According to MACE-MPA-0 (machine-learned potential), Ge incorporated on the Ga sublattice in cubic GaN (site fraction 1/16) has a ΔE_sub of 0.99 eV. At the HSE06 level, a neutral Al vacancy (next to 1 As and 3 P) in Al2AsP [P3m1] (32-atom cell) shows a calculated maximum gap around the Fermi energy of 1.782 eV and a calculated electronic gap between occupied and empty levels of 0.000 eV. According to r²SCAN, the (10-11) surface of AuInSn [R-3m] (8.0 Å film) has a surface energy of 0.59 J/m². At the HSE06 level, a 2D form of bulk Janus 3R-MoSSe (layer count 4) (remark: doubtful: the step to a band edge, which was taken from another method's bands, may not hold here) shows a work function of 3.50 eV. According to r²SCAN, a neutral Se monovacancy (site 2 of 2) in Cd4HgSe2Te3 [Imm2] (30-atom host supercell) has an average outward displacement of the defect's nearest neighbors of -0.029 Å and a greatest distance moved by any host atom of 0.845 Å. At the PBEsol level, the (1 0 0) face of MnP-type IrSi [Pnma] (t_film = 11.1 Å) shows an average distance from each atom to its closest neighbor of 2.383 Å, a film thickness (nucleus to nucleus) of 9.977 Å and a closest atom–atom distance of 2.350 Å. According to PBE+D3(BJ), a neutral As monovacancy (site 6 of 8) in ordered Ga0.5Al0.5As [Cm] (32-atom host supercell, chemical potentials taken from the elemental phases) (remark: doubtful: it includes the strain energy of another functional's geometry) has a formation energy of 3.46 eV. At the PBE level, ordered Sc0.75Al0.25N [R-3m] shows a unit cell dimension a of 3.128 Å, a c-axis lattice parameter of 30.49 Å, a theoretical density of 4.200 g/cm³, an average distance from each atom to its closest neighbor of 2.196 Å and a closest atom–atom distance of 2.131 Å.